DFT results

complex of a Si vacancy and 2 added H near the a-SiO2/a-InGaZnO4 interface, 1.8 angstroms inside the SiO2 (amorphous) from interface 1
functional: HSE06
remark: one site in one model; includes a wider rearrangement of the stack; not checked against measurements
binding energy (positive if bound) relative to 2 separate atoms of interstitial H 4.1 Å into the amorphous SiO2 (Fermi level at the VBM of amorphous InGaZnO4): 0.10 eV
binding energy (positive if bound) relative to 2 separate atoms of interstitial H 4.1 Å into the amorphous SiO2 (Fermi level at mid-gap of amorphous InGaZnO4): 2.50 eV